DFT results

DFT (r2SCAN) predicts that the (001) surface of tetragonal Fe2As [P4/nmm, no. 129] (terminated by FeAs over 2 Fe) has a surface energy σ of 0.8 J/m².
DFT (r2SCAN) predicts that the (001) surface of BaLa2Ta2N6 [I4/mmm] (ending in half a plane of Ba over 2 N) has a surface energy σ of 0.9 J/m².
DFT (r2SCAN) predicts that the (100) surface of orthorhombic MnB4 [Pnnm, no. 58] (terminated by Mn over B and, on the other side, terminated by B over B and B) has an average surface energy of 3.18 J/m² and a mean direction-averaged surface stress (tensile positive) of 0.9 N/m.
r²SCAN+rVV10 predicts that the (10-10) surface of Tm6CoBi2 [P-62m] (ending in Tm over Bi) has a surface relaxation Δz of the outer Tm atoms (relative to the slab center, outward positive) of -0.25 angstrom.
DD-RSH-CAM gives interstitial Fe in cubic Sc2O3 [Ia-3] (remark: further charges may be stable) a trap level Et − Ev (0/+) of 6.58 eV and a trap depth Ec − Et (0/+) of 0.71 eV.
r²SCAN+rVV10 gives a random solid solution of Hg0.367Pb0.633Te [Fm-3m, no. 225] a ΔHf of -0.3 eV atom⁻¹.
r²SCAN with HSE06 band edges gives chromium in an interstitial position in monoclinic HfO2 a ZPL energy for electron capture by the +3 charge state of 3.53 eV, a relaxation energy E_rel (electron capture, initial charge +3) of 1.41 eV, a mean energy of the phonons coupled to electron capture by a center of charge +3 of 54 meV, a lower-bound estimate of the Huang–Rhys parameter S for electron trapping in charge state +3 of 26.0, a classical ΔEb for nonradiative electron capture at charge +3 of 0.80 eV and an emission peak energy for radiative electron capture in charge state +3 of 2.12 eV.
r²SCAN with HSE06 band edges predicts that a sulfur substitutional on phosphorus in monoclinic MgP4 [P21/c, no. 14] (4e (0.25, 0.21, 0.75), under optimal growth conditions for forming this defect) has a formation energy E_f of the defect with charge +1 for a Fermi level at the top of the valence band of 0.70 eV, a formation energy E_f of the defect with charge 0 for a Fermi level at the top of the valence band of 1.73 eV and a formation energy E_f of the defect with charge -1 for a Fermi level at the top of the valence band of 2.90 eV.
DFT (r2SCAN) gives tetragonal Nd2BiO2 [I4/mmm, no. 139] a volume per atom of 22 Å3/atom.
r²SCAN+rVV10 with HSE06 band edges gives the germanium self-interstitial in layered monoclinic GeSe2 (at the allowed chemical potentials that minimize its formation energy) (remark: further charges may be stable) a formation energy E_f of the defect with charge +2 for a Fermi level at the top of the valence band of -0.75 eV, a formation energy E_f of the defect with charge +1 for a Fermi level at the top of the valence band of 0.48 eV and a formation energy E_f of the defect with charge 0 for a Fermi level at the top of the valence band of 1.39 eV.
r²SCAN+U gives a neutral vacancy on the oxygen sublattice in rhombohedral BaNi4O8 [R-3m, no. 166] (Wyckoff 6c, x = 0, y = 0, z = 0.22, oxygen-rich) (remark: Another defect let the crystal relax to a form that is 5 meV per atom lower, so the crystal is unstable at 0 K, and these numbers are for the undistorted form) a formation energy E_f of 1.1 eV.
DD-RSH-CAM predicts that a tin substitutional on indium in monoclinic In2MoO4(TeO3)2 [P21/c, no. 14] (atomic position 4e: 0.18, 0.74, 0.13) has a trap level Et − Ev (0/+) of 3.52 eV, a trap depth Ec − Et (0/+) of 1.27 eV, a trap level Et − Ev (-/0) of 4.44 eV and a trap depth Ec − Et (-/0) of 0.35 eV.
hybrid DFT (HSE06) gives the (100) surface of Ca3HfZr2N6 [C2/m] (ending in N over CaZr, N, N and CaHf, from the bulk band edges) an E_vac − E_CBM of 2.4 eV.
hybrid DFT (HSE06) gives Cl on Si's site in Tb2SiCl2 [P-3m1] (remark: further charges may be stable; 4f levels left out) a trap level Et − Ev (2+/3+) of 0.11 eV, a trap depth Ec − Et (2+/3+) of 0.08 eV, a trap level Et − Ev (+/2+) of 0.15 eV, a trap depth Ec − Et (+/2+) of 0.03 eV, a trap level Et − Ev (0/+) of 0.19 eV and a trap depth Ec − Et (0/+) of 0.00 eV.
DFT (r2SCAN) predicts that the (11-20) surface of hexagonal Cs2NaC6N9 [P63/m, no. 176] (terminated by N over N, 4 C (out of C4N4), 4 N (out of C4N4) and N) has an ESS − EV (filled surface states) of 0.66 eV and a scalar surface stress ½ Tr f (positive if tensile) of -0.1 N/m.
r²SCAN with HSE06 band edges predicts that a vacancy on the oxygen sublattice in tetragonal ordered Hf0.5Ti0.5O2 [I-4m2, no. 119] (4e (0, 0, 0.21), under optimal growth conditions for forming this defect) (remark: further charges may be stable; By its imaginary polar vibration the perfect crystal would distort at 0 K, and these numbers are for the undistorted form) has a formation energy (EF = Eg/2) of -1.89 eV.